DFT results

BaCaGeS₄ [P2₁/m], uniaxially strained by -2% along [100]; PBEsol; mean electron effective mass 0.73 electron masses
TiSTe [I2₁2₁2₁]; AM05; mean electron effective mass 1.25 electron masses
ordered In₀.₅Sc₀.₅N [Pmc2₁], constrained to the InGaN₂ lattice; TPSS; mean electron effective mass 0.36 electron masses
C₉H₉NO₂ [P1̄]; r²SCAN+D3(BJ)-ATM (remark: doubtful); mean electron effective mass 1.51 electron masses
RbGaBr₆ [P1]; HSEsol (remark: doubtful); mean electron effective mass 1.92 electron masses
AsSeBr [P3m1]; r²SCAN+D3(BJ); mean electron effective mass 0.44 electron masses
Al₆AsP₅ [Cm], [001] axis strained by +2%, remaining dimensions unchanged; r2SCAN; mean electron effective mass 0.33 electron masses
Sr₃Lu₂O₅Te [P4/mmm]; SCAN; mean electron effective mass 0.38 electron masses
Ba₂PH [P4/nmm]; r2SCAN; mean electron effective mass 0.32 electron masses
cadmium hexafluorozirconate (CdZrF₆) [P3̄1c]; r2SCAN; mean electron effective mass 0.69 electron masses
C₄O₂S₄ [P2₁/c]; r²SCAN+D3(BJ); mean electron effective mass 2.30 electron masses
BiNS₂Cl₆ [Immm]; r²SCAN+D4; mean electron effective mass 0.58 electron masses
Ca2Cu2ZnO2S2 [I4/mmm], +1.5% biaxial strain in the (100) plane; PBEsol; mean electron effective mass 0.21 electron masses
C₁₂H₈AgN₅O₃ [C2], 1.5 GPa; SOGGA11 (remark: doubtful); mean electron effective mass 2.86 electron masses
OsO2F4 [P61], +1.5% biaxial strain in the (0001) plane; r²SCAN+D3(BJ); mean electron effective mass 4.04 electron masses
Sc₂GeO₅ [C2/c], uniaxially strained by -1% along [010]; AM05; mean electron effective mass 1.12 electron masses
Rb2LaBiS4 [P2/m], at 1 GPa; r2SCAN; mean electron effective mass 0.42 electron masses
Ag₅Se₂Cl [C2/m], +1.6% isotropic strain within the (001) plane; r2SCAN; mean electron effective mass 0.23 electron masses
In6Te2Se3S [P3m1]; r²SCAN+D3(BJ); mean electron effective mass 0.12 electron masses
LiHg₂AlSe₄ [I4̄]; PBEsol; mean electron effective mass 0.12 electron masses
Ca₄As₂BrI [R3̄m]; r²SCAN+rVV10; mean electron effective mass 0.43 electron masses
Mg2TiO4 [Imma], -2.4% biaxial strain in the (010) plane; r2SCAN; mean electron effective mass 1.74 electron masses
Cu2ZnHfS4 [P-42m]; PBEsol; mean electron effective mass 0.53 electron masses
C₄H₇N₃Se₂ [P2₁/c]; rMS-RPBEl (remark: doubtful: the cells may differ in a second way, such as a distortion that only some of them made, so their differences needn't come from the stated change); mean electron effective mass 0.63 electron masses